DFT results

compound  method  remark  result
amorphous As25Te51Se24  r2SCAN+D3  a learned potential made the glass  formation energy per atom 0.0695 eV/atom
a-Hf–Al–Ge–Zr–O (16.6 at.% Hf, 7.3 at.% Al, 6.6 at.% Ge, 4.1 at.% Zr and 65.5 at.% O)  r2SCAN+rVV10  a learned potential made the glass  mass per unit volume 7.051 g/cc; tensile modulus 136 GPa; average coordination number of the cations 5.80; mean bond length ⟨d⟩ 2.018 angstrom; formation energy per atom -3.24 eV/atom